Calculated properties

DFT-PBEsol predicts that MgCd3Zn2O6 (Cm) has a mean separation ⟨d⟩ between magnesium and its 6 closest neighbors of 2.207 Å and a mean separation ⟨d⟩ between cadmium and its 6 closest neighbors of 2.317 Å.
DFT-PBE predicts that MgZn3Ge4O12 (C2) has a mean separation ⟨d⟩ between magnesium and its 6 closest neighbors of 2.144 Å and a mean separation ⟨d⟩ between zinc and its 6 closest neighbors of 2.273 Å.
DFT-PBEsol predicts that Be₅MgB₄O₁₂ (P2/m, no. 10) has a mean separation ⟨d⟩ between magnesium and its 6 closest neighbors of 2.029 Å and a mean separation ⟨d⟩ between beryllium and its 6 closest neighbors of 1.920 Å.
DFT-PBEsol predicts that Cd₂MgC₃N₆ (C2/m, no. 12) has a mean separation ⟨d⟩ between magnesium and its 6 closest neighbors of 2.203 Å and a mean separation ⟨d⟩ between cadmium and its 6 closest neighbors of 2.361 Å.
DFT-r2SCAN predicts that Zn₂CdMgSi₂O₈ (C2/m, no. 12) has a mean separation ⟨d⟩ between magnesium and its 6 closest neighbors of 2.113 Å and a mean separation ⟨d⟩ between cadmium and its 6 closest neighbors of 2.224 Å.
DFT-PBEsol predicts that ZnMgGe₂O₆ (Cm, no. 8) has a mean separation ⟨d⟩ between magnesium and its 6 closest neighbors of 2.084 Å and a mean separation ⟨d⟩ between zinc and its 6 closest neighbors of 2.096 Å.
DFT (LDA) predicts that CdMgCa₂Si₄O₁₂ (C2, no. 5) has a mean separation ⟨d⟩ between magnesium and its 6 closest neighbors of 2.070 Å and a mean separation ⟨d⟩ between cadmium and its 6 closest neighbors of 2.219 Å.
DFT-PBE gives ZnMg₃CoO₅ (Imm2, no. 44) a mean separation ⟨d⟩ between magnesium and its 6 closest neighbors of 2.124 Å.